Computed values

formula & symmetry & system & method & mean outward displacement of first-shell atoms from the defect site [Å] & largest displacement magnitude among host-lattice atoms [Å] \\
\hline
TaRhCuGa & F-43m & neutral Ta vacancy, 32-atom cell & r²SCAN & -0.440 & 0.990 \\